Within HISS, orthorhombic Sc$_4$BiTe$_3$ [Pmm2] is found to have a density of states within about 0.4 eV of the Fermi energy of 0.393 states/eV per atom.

Within HSE06, Va$_{Ni}^{0}$ in hexagonal Mg$_2$Ni$_3$In [P6$_3$/mmc] (36-atom supercell) is found to have a density of states within about 0.4 eV of the Fermi energy of 0.418 states/eV per atom.